First-principles data

Compound  Symmetry  Theory  Result  measured
MgRh8Sn2  Immm  DFT-r2SCAN  density 10.42 g/cm³; energy above competing phases 167 meV/atom; cohesive energy 4.89 eV/atom; states at Fermi level 0.98 per eV per atom  -
chalcopyrite CuGaSe2  -  r2SCAN+rVV10  formation energy -0.56 eV per atom  formation enthalpy = -316.6 kJ/mol